Relaxed structures from a DFT study of these cases:
- solid Hf(C5H5)2(CH6B)Cl (CH6B has SMILES [BH3-]C); molecular crystal, hypothetical packing copied from the Zr analogue
- gaseous Hf(C5H5)2(CH6B)Cl (CH6B has SMILES [BH3-]C); hypothetical packing copied from the Zr analogue

They can include metastable forms, forms that only their symmetry keeps from distorting, and reference structures, such as a clean host or a free molecule. Many lattices were held, and may come from another functional.

The crystal (Hf(C5H5)2(CH6B)Cl), relaxed in rev-vdW-DF2 with the lattice free:
{"group": "P2_1/c", "cell": {"a": 13.805, "b": 13.085, "c": 12.949, "beta": 92.16}, "sites": [["B", "4e", 0.197, 0.1727, 0.4887], ["B", "4e", 0.38, 0.5622, 0.3871], ["C", "4e", 0.0071, 0.6118, 0.3576], ["C", "4e", 0.0184, 0.6249, 0.7518], ["C", "4e", 0.0342, 0.5636, 0.8412], ["C", "4e", 0.0383, 0.1461, 0.2356], ["C", "4e", 0.0568, 0.0273, 0.6272], ["C", "4e", 0.0658, 0.0969, 0.0685], ["C", "4e", 0.0832, 0.1235, 0.7743], ["C", "4e", 0.1294, 0.0631, 0.7], ["C", "4e", 0.1396, 0.1541, 0.2197], ["C", "4e", 0.1563, 0.1209, 0.1173], ["C", "4e", 0.252, 0.0675, 0.4669], ["C", "4e", 0.2629, 0.7444, 0.2471], ["C", "4e", 0.2783, 0.5385, 0.4372], ["C", "4e", 0.2964, 0.7055, 0.8397], ["C", "4e", 0.3105, 0.7106, 0.6634], ["C", "4e", 0.3662, 0.6317, 0.8133], ["C", "4e", 0.3761, 0.6356, 0.7037], ["C", "4e", 0.3859, 0.149, 0.2251], ["C", "4e", 0.3911, 0.2452, 0.2774], ["C", "4e", 0.409, 0.1655, 0.121], ["C", "4e", 0.4165, 0.1794, 0.7048], ["C", "4e", 0.4307, 0.2288, 0.6086], ["Cl", "4e", 0.0811, 0.7231, 0.0151], ["Cl", "4e", 0.4437, 0.6062, 0.1077], ["H", "4e", 0.0024, 0.1646, 0.3067], ["H", "4e", 0.0536, 0.0725, 0.9888], ["H", "4e", 0.0693, 0.5226, 0.0619], ["H", "4e", 0.0738, 0.663, 0.7081], ["H", "4e", 0.0844, 0.5996, 0.3716], ["H", "4e", 0.1041, 0.5494, 0.8799], ["H", "4e", 0.1063, 0.1655, 0.4683], ["H", "4e", 0.1188, 0.1629, 0.8394], ["H", "4e", 0.1947, 0.1793, 0.2763], ["H", "4e", 0.2027, 0.1944, 0.5853], ["H", "4e", 0.2069, 0.0478, 0.6975], ["H", "4e", 0.2098, 0.6829, 0.2412], ["H", "4e", 0.2224, 0.5968, 0.4196], ["H", "4e", 0.226, 0.1191, 0.0815], ["H", "4e", 0.2267, 0.2478, 0.4439], ["H", "4e", 0.2282, 0.0018, 0.513], ["H", "4e", 0.2425, 0.0448, 0.3848], ["H", "4e", 0.249, 0.0358, 0.9102], ["H", "4e", 0.2715, 0.7207, 0.9169], ["H", "4e", 0.2853, 0.5339, 0.5223], ["H", "4e", 0.301, 0.7323, 0.5828], ["H", "4e", 0.331, 0.0746, 0.4822], ["H", "4e", 0.3679, 0.0762, 0.2601], ["H", "4e", 0.3703, 0.5665, 0.2895], ["H", "4e", 0.3769, 0.2421, 0.8586], ["H", "4e", 0.4052, 0.5812, 0.8674], ["H", "4e", 0.4088, 0.6524, 0.4132], ["H", "4e", 0.4133, 0.1073, 0.0613], ["H", "4e", 0.4239, 0.5883, 0.6587], ["H", "4e", 0.4259, 0.098, 0.7199], ["H", "4e", 0.4458, 0.5033, 0.4099], ["H", "4e", 0.4532, 0.1921, 0.5379], ["Hf", "4e", 0.0613, 0.2161, 0.6082], ["Hf", "4e", 0.4406, 0.7026, 0.2716]]}

A free molecule (1 B, 11 C, 1 Cl, 16 H and 1 Hf atoms), relaxed in rev-vdW-DF2:
30
pbc="F F F"
H -1.887 -2.583 -2.685
H -1.616 -0.852 -2.939
H -3.094 -1.42 -2.137
H -1.307 1.437 -1.845
H -0.195 2.926 0.107
H 0.634 -0.084 -2.944
H 2.447 2.321 0.21
H 2.945 0.479 -1.688
H -1.906 -1.034 2.089
H -1.469 1.622 1.967
H 0.444 -2.252 2.579
H 1.163 2.051 2.447
H 2.339 -0.347 2.799
H -1.746 -2.345 0.04
Cl 2.425 -1.652 0.111
H -1.406 -0.39 -0.26
H -0.054 -1.742 -0.873
C -2.007 -1.59 -2.22
C -0.26 1.436 -1.555
C 0.323 2.209 -0.524
C 0.767 0.637 -2.142
C 1.714 1.887 -0.466
C 1.983 0.941 -1.488
C -0.954 -0.539 2.251
C -0.717 0.86 2.161
C 0.279 -1.18 2.507
C 0.667 1.084 2.42
C 1.282 -0.172 2.621
B -1.308 -1.565 -0.78
Hf 0.511 -0.145 0.237

A free molecule (1 B, 11 C, 1 Cl, 16 H and 1 Hf atoms), relaxed in rev-vdW-DF2:
30
pbc="F F F"
H -1.358 2.53 2.697
H -1.088 0.818 3.098
H -2.724 1.42 2.809
H -1.552 -1.893 -2.645
H -2.442 0.578 -2.047
H 1.135 -1.805 -2.796
H -0.309 2.214 -1.869
H 1.908 0.751 -2.34
H 1.113 1.108 2.268
H 2.644 1.11 0.055
H 0.35 -1.432 2.76
H 2.889 -1.456 -0.79
H 1.46 -3.012 0.88
H -2.312 1.888 0.183
Cl -1.323 -2.561 0.106
H -1.859 -0.012 0.627
H -0.415 1.37 0.425
C -1.679 1.499 2.464
C -0.939 -1.005 -2.528
C -1.407 0.289 -2.206
C 0.48 -0.965 -2.576
C -0.276 1.153 -2.102
C 0.886 0.383 -2.338
C 1.399 0.232 1.692
C 2.191 0.235 0.514
C 1.001 -1.101 1.954
C 2.323 -1.116 0.074
C 1.589 -1.936 0.961
B -1.604 1.204 0.892
Hf -0.08 -0.488 -0.221
